We ran PBE0-D3(BJ)//ωB97X-D3(BJ) on the gas-phase dissociative electron attachment e⁻ + BH(NMe2)2 → BH(NMe2) + NMe2⁻ (remark: not checked against measurements) and found that its thermochemical threshold Eth(0 K) is 4.24 eV.

We ran r2SCAN+rVV10 on charge-compensated wurtzite GaN with 4.17% of the cation sites and 4.17% of the N sites vacant (stress-free, Ga46N46 cell, single domain) (remark: not checked against measurements) and found that its piezoelectric stress constant e33 is 0.57 C/m², its piezoelectric stress constant e31 is -0.69 C/m², its piezoelectric stress constant e15 is -0.30 C/m² and its e31,f is -0.83 C/m².

When [Ge(C6H4O2)(OH)3]⁻ + H2O = [Ge(C6H4O2)(OH)4]²⁻ + H⁺ (aqueous) (ligand, in any protonation state: catecholate) is calculated with ωB97M-V/C-PCM//B3LYP-D4 with no outer waters and a literature proton hydration energy (remark: the same calculation in ωB97M-V/SMD missed its lab check), the acidity constant pK_a at 25 °C is 18.9.

We ran r2SCAN ΔSCF on r2SCAN+rVV10 geometries on a Si atom (in C5H13OSi; bonded to O and 2 C, and to O of the surface) of the adsorbed product of the step O-SiMe2(NMe2)* + iPrOH → O-SiMe2(OiPr)* + HNMe2 (earlier: SiMe2(NMe2)2 binds at O-H and loses NMe2 as HNMe2) on (101) surface of α-cristobalite SiO2 with a single-silanol density of 4.9 nm⁻² (coverage 0.61 per nm²) (remark: its lab check passed, but had no case like this; the product may have lower forms) and found that its Si 2p3/2 BE (vs. E_vac of the adsorbate-free surface, one-point calibration to experiment) is 107.56 eV, its EB(Si 2p3/2) − EB(substrate Si 2p3/2) is -1.08 eV, its Si 2p3/2 BE shift from the substrate line (initial-state part only) is -0.91 eV and its final-state contribution to the Si 2p3/2 core-level shift relative to the substrate peak is -0.17 eV.

When the removal of one surface atom as H2O(g) on initially clean MgO(100) with 8.5 adsorbed HF molecules per nm² (1.41 nm² cell) is calculated with rev-vdW-DF2//r2SCAN+rVV10 (remark: not checked against measurements; a rebuilt layer, which a real surface needn't reach; an upper bound), the energy of removal at the most favourable site found, using surface ligands where any are needed is 0.88 eV.

When the reaction Mo((CH3)3CN)(NH2)* → Mo((CH3)3CNH)(NH)* on Mo/N-terminated β-Mo2N(001) is calculated with harmonic transition-state theory on rev-vdW-DF2 (remark: this method missed its lab check on barriers; the program warned about an electronic state; a much lower path may exist), the log10 of the forward rate coefficient in s⁻¹ at 200 °C is -13.4, the log10 of the forward rate coefficient in s⁻¹ at 300 °C is -8.7 and the log10 of the forward rate coefficient in s⁻¹ at 400 °C is -5.5.

When Al4Ca in I4/mmm (r2SCAN structure) is calculated with LAK, the Fermi velocity averaged over the Fermi surface is 8.51 ×10⁵ m/s.

When an O atom (bonded to 2 In and 1 Ga; 3.81 Å from the defect) at an O vacancy holding one H (charge +1; as H on metal; the missing O was bonded to 1 In, 1 Ga and 1 Zn; nearest metals Ga at 1.5 Å, Zn at 2.4 Å, In at 3.3 Å, Zn at 3.4 Å and Zn at 3.4 Å) in a-InGaZnO4 at a low density of 5.24 g/cm³ is calculated with r2SCAN (remark: such values missed their lab check; a learned potential made the glass), the C_Q(¹⁷O) is 5.57 MHz and the η (EFG) is 0.68.

We ran r2SCAN ΔSCF on an Al atom (bonded to 4 O at 1.80 to 1.96 Å and 2 Mo at 2.70 to 2.78 Å; 1.6 Å from the defect's centre; 2.4 Å into the amorphous Al2O3 from the electrode's outer plane) at an O vacancy (1.2 Å outside the electrode's outer plane) in a stack of a-Al2O3 between two Mo(110) contacts (6.2 extra O/nm²) (remark: atoms' shifts narrowly missed their lab check; one small model of the interface; the stack has a lower, rebuilt form; the oxide's binding energies are probably too high) and found that its Al 2p core-electron binding energy (CEBE) from the Fermi level, with one-line calibration to experiment is 73.78 eV.

When the reaction HCl* → Cl* + H* on Co/Si-terminated CoSi(100) precovered with 8.5 Cl per nm² (1.17 nm² cell) is calculated with RPBE//rev-vdW-DF2 (remark: not checked against measurements; the surface itself rearranges; the layer rearranges into a higher form than its reference, and a lower one may exist), the reaction energy with each species adsorbed separately is 0.99 eV.

When the reaction SiH4(g) → SiH3* + H* (dissociative adsorption) at the two atoms of one dimer (bare Si and bare Si) on adsorbate-free Si(001)-2×1 with one As atom on the nearest crystallographically similar top site not bonded to the site (2.36 nm² cell) is calculated with transition-state theory on HSE06-D3(BJ)//r2SCAN+rVV10 (remark: r2SCAN+rVV10 missed its lab check on barriers), the log10 of the rate in s⁻¹ per unoccupied site for gas-phase reactant at 1 Torr crossing the barrier at 400 °C is 4.0, the log10 of the rate in s⁻¹ per unoccupied site for gas-phase reactant at 1 Torr crossing the barrier at 600 °C is 3.8, the log10 of the rate in s⁻¹ per unoccupied site for gas-phase reactant at 1 Torr crossing the barrier at 800 °C is 3.7, the log10 of the rate in s⁻¹ per unoccupied site for gas-phase reactant at 1 Torr crossing the barrier at 1000 °C is 3.7, the log10 of the rate constant in s⁻¹ from the adsorbed state at 400 °C is 9.6 and the log10 of the rate constant in s⁻¹ from the adsorbed state at 600 °C is 10.2.

When the gas-phase dissociative ionization e⁻ + SeS → Se⁺ + S + 2 e⁻ is calculated with PBE0-D3(BJ)//ωB97X-D3(BJ) (remark: not checked against measurements), the thermochemical threshold Eth(0 K) is 13.71 eV.

When N-doped rutile TiO2 with 1 N replacing O and 1 interstitial H per 8 formula units (lowest arrangement found, stress-free, space group Cm, the ideal rutile cell's axes a ≤ b) is calculated with PBEsol on r2SCAN+rVV10 geometries (remark: this method missed its lab check), the high-frequency dielectric constant along a is 7.40, the high-frequency dielectric constant along b is 7.52 and the clamped-ion dielectric constant in the c direction is 8.79.

When a free-standing (-111) slab of monoclinic (P21/c) ZrO2 with 8 cation layers (with 4 H2O taken up on each face per 44 Å² cell) is calculated with PBEsol on r2SCAN+rVV10 geometries (remark: not checked against measurements; some molecules are loosely bound and turn easily; sensitive to the arrangement of H), the absolute electrostatic potential energy difference between the vacuum regions on either side of the slab is 0.05 eV.

We ran r2SCAN on Mg at the Σ5 (210)[001] symmetric tilt grain boundary in fcc Rh (substituting for Rh 1.8 Å from the boundary plane, one solute atom per 0.81 nm²) (remark: this method missed its lab check) and found that its segregation energy relative to a substitutional site in bulk Rh (negative = favorable segregation) is -0.31 eV.

We ran r2SCAN+rVV10 on one H2 molecule in amorphous SiCN:H with a hydrogen content of 21 at.% (simulation cell Si46N32C26H28) (at one cell's bottleneck, in a ring of 11 Si, 5 C and 6 N atoms, centred 1.87 Å from the nearest atom of the undisturbed glass, closest contact H to H 1.88 Å, at the transition state) (remark: the glass is a bond-switching model; for the intact gas, which may also react with the glass) and found that its net Bader charge on the molecule is -0.02 e, its bond length of the molecule is 0.744 Å, its maximum atomic displacement of the glass is 0.13 Å and its ΔE_strain of the amorphous host is 0.05 eV.

When the gas-phase ion-pair formation e⁻ + Hf(iPr)(OMe)3 → Hf(iPr)(OMe)2⁺ (rearranged) + OCH3⁻ + e⁻ is calculated with ωB97M-V//ωB97X-D3(BJ) (remark: not checked against measurements), the thermochemical threshold Eth(0 K) is 9.40 eV.

We ran r2SCAN+rVV10 on tetragonal ZrO2 in P42/nmc with Si at 6.25% of the cation sites and uncompensated O vacancies at 3.12% of the O sites (stress-free, one quasi-random Zr30Si2O62 cell) and found that its Si effective coordination number is 4.0, its mean bond distance of Si to its bonded neighbours is 1.673 Å, its Zr effective coordination number is 6.4, its mean bond distance of Zr to its bonded neighbours is 2.146 Å, its O effective coordination number is 3.0 and its mean bond distance of O to its bonded neighbours is 2.080 Å.

When B(C) in silicon carbodiimide nitride (Si2CN4) in Aea2 is calculated with r2SCAN, the net atomic charge of B from Bader analysis, defect charge state -1 is 2.26 e.

When the homogeneous gas-phase protolytic reaction between CuCl and H2O2 producing Cu(OOH) and HCl is calculated with ωB97X-D3(BJ), the d(Cu-Cl) for the reacting bond of reactant 1 is 2.08 Å, the Mayer bond order (MBO) of the reactive Cu–Cl bond in the first reactant is 0.94, the Hirshfeld atomic charge on copper in reactant 1 is 0.42 e, the H–O interatomic distance for the bond undergoing reaction in the second reactant is 0.97 Å and the Mayer's bond order for the reacting hydrogen-oxygen bond in the second-listed reactant is 0.98.

We ran PBEsol with a finer k-mesh on r2SCAN+rVV10 geometries on a short-circuited W(110)/Hf0.5Zr0.5O2(001)/W(110) capacitor with a polar Pca2_1 film (8 cation planes thick, ordered alloy, bcc W strained to fit the film, abrupt single-domain model, polarization counted from cubic fluorite, with 1 O added for each outermost cation at its top interface, at the bottom electrode) (remark: the same calculation in r2SCAN+rVV10 missed its lab check; includes any change in the interface's bonding) and found that its change in the interfacial barrier EC − EF on ferroelectric switching (P away from minus toward the electrode) is -0.36 eV.

When an isolated neutral Tc–Ba atom pair (lowest electronic state found, relative to the separate atoms) is calculated with scalar-relativistic LDA (remark: not checked against measurements), the pair interaction energy at an interatomic distance of 1.4 Å is 40.44 eV, the pair interaction energy at an interatomic distance of 1.5 Å is 23.83 eV, the pair interaction energy at an interatomic distance of 1.6 Å is 13.13 eV, the pair interaction energy at an interatomic distance of 1.8 Å is 2.030 eV, the pair interaction energy at an interatomic distance of 2 Å is -1.878 eV and the pair interaction energy at an interatomic distance of 2.2 Å is -3.014 eV.

When the etch step (*N)2SiF2 + HCOOH(g) → (*N)SiF2(OCHO) + *NH (HCOOH breaking the Si-N back bond; once the site has reacted with 1 HF; the site also has a dative bond to *NH2) on β-Si3N4(0001) with 6.0 × 10¹⁴ NH2/cm² and 6.0 × 10¹⁴ NH/cm² (1.50 nm² cell) is calculated with HSE06-D3(BJ)//r2SCAN+rVV10 (remark: not checked against measurements), the pre-reaction adsorption energy (negative = favorable) is -0.81 eV.

We ran r2SCAN on r2SCAN+rVV10 geometries on a C atom (in C8H8O2Ru; bonded to 2 H and 2 C; one of 2 alike) of the adsorbed product of the step Ru(chd)(CO)3 → Ru(chd)(CO)2* + CO (chd = 1,3-cyclohexadiene) on hydroxyl-covered (0001) face of alpha-Al2O3 bearing 15.3 bridged OH groups per square nanometre (coverage 0.73 per nm²) (remark: the product may have lower forms) and found that its ground-state Bader charge of C is 0.06 e, its QTAIM charge of C in the presence of the core hole, including the hole's charge is -1.05 e, its adsorbate's uptake of Bader electrons in response to core ionisation (overstates the charge transfer) is 0.11 and its difference between the highest and lowest initial-state C 1s shifts of like atoms is 0.06 eV.